rigid-ion Morse (force field) run on ordered Ba0.5Sr0.5TiO3 (Fm-3m) (remark: doubtful: the cell and its end members may not have kept one structure) finished: energy of mixing from SrTiO3 and BaTiO3 in the Pm-3m structure = 5.880 meV/atom